Calculated properties

PET-OMat-S (machine-learned potential) run on LuInSe₂ (R3̄m) (remark: without LO-TO splitting) finished: highest phonon wavenumber at q = 0 (without LO–TO splitting) = 159 cm-1
PBEsol on HSE06 bands with spin–orbit coupling run on zinc(II) oxide (R3m), +1.5% uniaxial strain along [0001] (remark: doubtful) finished: μn (⊥ stress, avg., 300 K) = 363.8 cm²/(V s); vs expt.: unstrained ZnO (adamantine, P63mc): electron mobility = 200 cm²/(V s) (300 K, Hall mobility)
r2SCAN run on ordered Cd₀.₆Zn₀.₄S₀.₈Te₀.₂ (R3m) finished: cell volume per atom = 24.8 Å3/atom
PBEsol run on sodium tetrafluoroaurate (I4/mcm) finished: average high-frequency dielectric constant = 2.541, directionally averaged long-wavelength refractive index = 1.594, birefringence (ne − no) = 0.043